Calculated properties

DFT-r2SCAN run on Mg2NbN3 (space group P21/c) finished: shear modulus μ = 133 GPa, Young's modulus = 315 GPa
DFT-r2SCAN run on trigonal Mn5Co6Ga(10-12) surface (space group P-3m1, trigonal) finished: surface energy = 2.21 J/m2
HSE06, with r2SCAN's spin-orbit correction run on kesterite Ag2ZnSnTe4 finished: calculated absorber band gap in the cell = 0.72 eV
DFT-r2SCAN run on TiFeNi14 (space group P4/mmm), (101) surface finished: surface energy = 2.18 J/m2
DFT-r2SCAN run on o-Fe3B finished: largest site-resolved magnetic moment = 2.67 μB, J_s = 2.10 T, absolute spin polarisation at the Fermi level = 22 %, energy change from FM to the most stable non-FM ordering = 220 meV per magnetic atom [expt.: Fe3B (tetragonal, I-4): saturation magnetisation 1.61 T (298 K)]
DFT-r2SCAN run on L10-ordered MnGa finished: net magnetization = 0.00 μB/atom
r2SCAN+rVV10 run on Sb3Te2S2 (space group C2/m) finished: volumetric mass density = 5.49 g/cm3, ΔE vs. competing phases = 120 meV per atom, cohesion energy = 2.86 eV/atom, density of states at the Fermi energy = 0.24 per eV per atom
r2SCAN+rVV10 run on monoclinic SrIn2I8(010) surface (space group C2/m, monoclinic) finished: surface energy = 0.09 J/m2
DFT-r2SCAN run on tetragonal ScMgCo4B4 (space group P4/mmm, tetragonal) finished: volume = 9.9 Å³/atom
DFT-r2SCAN run on orthorhombic Fe3Co3Ga2 (space group Pmmm, orthorhombic) finished: net magnetization = 1.51 μB/atom
DFT-r2SCAN run on Zr7Ni3 (space group P63mc) finished: shear modulus μ = 31 GPa, Young's modulus = 85 GPa
r2SCAN+rVV10 run on tetragonal IrIn5 (space group I4/mcm, tetragonal) finished: bulk modulus B_0 = 83 GPa